Q: What does GGA-PBEsol give for tetragonal Ga4Ru2CoFe [I4mm, tetragonal]?
A: The density of states within about 0.4 eV of the Fermi level is 0.796 states/eV per atom, the spin polarisation near the Fermi level is -25.43 %, the largest spin moment on one atom is 1.032 μB and the energy of mixing from FeCo3Ga4 and FeRu3Ga4 in the P4/mmm structure is 3.531 meV/atom.

Q: What does MACE-MPA-0 (machine-learned potential) give for Se substituting for Te in Nb3Te [Pm-3n] (1 in 8)?
A: The substitution energy is 0.45 eV.

Task: estimate the HSE result for the tetragonal Pd5ZrSc4 (110) surface [P4/mmm, tetragonal] (9.1 Å film).
Answer: density of states within about 0.2 eV of the Fermi level 0.530 states/eV per atom

Task: estimate the HSE result for monoclinic sodium yttrium oxide [C2/c, monoclinic].
Answer: theoretical widest gap near the Fermi level 5.965 eV and theoretical gap between filled and empty levels 5.965 eV

Task: estimate the HISS result for the (311) surface of Au [Im-3m] (9.3 Å film).
Answer: theoretical band gap 0.00 eV
Experiment gives bulk Au (Fm-3m) a band gap of 0 eV (a metal, no gap).

Task: estimate the SCAN result for Pd4Bi4Te3Se [R3] (remark: doubtful: it includes the strain energy of another functional's geometry).
Answer: energy of mixing from PdBiSe and PdBiTe in the P213 structure 6.921 meV/atom

Task: estimate the GGA-PBEsol result for tetragonal Ni2MoSi2 [P4/mbm, tetragonal].
Answer: density of states within about 0.2 eV of the Fermi level 0.154 states/eV per atom, shear modulus (Hill average) 119.4 GPa, Young's modulus (Hill average) 305.7 GPa, elastic constant C11 420.9 GPa, elastic constant C12 141.7 GPa and elastic constant C13 142.5 GPa

Q: What does PET-OMat-S+D3(BJ) (machine-learned potential) give for the orthorhombic AlGa3P3As (010) surface [Pmm2, orthorhombic] (9.7 Å film)?
A: The surface energy is 1.00 J/m².

Q: What does r²SCAN give for a Sn-for-Si substitution in tetragonal Ag2BeSiTe4 [I-4, tetragonal] (1 in 4)?
A: The lattice constant a is 6.285 Å, the lattice constant c is 11.60 Å, the mean distance from the doped site to its 4 nearest neighbours is 2.772 Å and the change in volume per atom is 1.972 %.

Q: What does GGA-PBEsol give for the orthorhombic SnSi4C (100) surface [Imm2, orthorhombic] (3.6 Å film)?
A: The electron affinity is 4.03 eV.

Task: estimate the GGA-PBEsol result for monoclinic AlOsO4 [P2_1/c, monoclinic].
Answer: magnetic moment 0.10 μB per atom

Task: estimate the r²SCAN+D3(BJ)-ATM result for neutral antisite Ca on the Bi sublattice in rhombohedral BiCaBaBr [R-3m, rhombohedral] (32-atom cell, from the pure elements).
Answer: formation energy 5.51 eV

Task: estimate the HSE result for the (110) surface of RbScO2 [I-42d] (6.3 Å film).
Answer: electron affinity 1.33 eV

Task: estimate the HSE result for the hexagonal AlTaTiN (11-20) surface [P-6m2, hexagonal] (6.0 Å film) (remark: doubtful: it includes the strain energy of another functional's geometry).
Answer: surface energy 2.38 J/m²

Q: What does HSE give for a neutral Ge interstitial in tetragonal Ba5Ge2Bi [I4/mcm, tetragonal] (32-atom cell)?
A: The density of states within about 0.4 eV of the Fermi level is 0.324 states/eV per atom.

Task: estimate the HSE result for the tetragonal Ir2ZrCa (110) surface [P4/mmm, tetragonal] (11.4 Å film).
Answer: theoretical band gap 0.00 eV

Task: estimate the BEEF-vdW result for a neutral vacant Ni site (site 1 of 4) in tetragonal Ga2Ni9Mo [P4/mmm, tetragonal] (48-atom cell, from the pure elements) (remark: doubtful: it includes the strain energy of another functional's geometry).
Answer: formation energy 1.60 eV

Task: estimate the HSE result for the (001) surface of Cs2MoO2S2 [C2/c] (8.7 Å film).
Answer: electron affinity 2.58 eV

Q: What does r²SCAN give for triclinic Li4RbCs3Si2O8 [P1, triclinic]?
A: The electron effective mass is 0.49 electron masses.

Task: estimate the PET-OMAD-S (machine-learned potential) result for a B-for-C substitution in tetragonal CoLa2MgC [P4/mmm, tetragonal] (1 in 6).
Answer: substitution energy 0.51 eV

Task: estimate the GGA-PBEsol result for a neutral vacant Sc site (site 2 of 2) in monoclinic TaSc2MgN4 [P2/m, monoclinic] (32-atom cell).
Answer: density of states within about 0.4 eV of the Fermi level 0.059 states/eV per atom

Q: What does r²SCAN give for NaCl-type uranium nitride?
A: The magnetic moment is 0.80 μB per atom.

Q: What does rev-vdW-DF2 give for Zn substituting for In in Ag3In [P63/mmc] (1 in 6)?
A: The density of states within about 0.4 eV of the Fermi level is 0.314 states/eV per atom.

Q: What does HSE give for neutral antisite Ba on the Ca sublattice in trigonal Ca2BaBr6 [P-31m, trigonal] (27-atom cell)?
A: The mean outward shift of the defect site's first shell of neighbours is 0.256 Å and the largest shift of a host atom is 0.285 Å.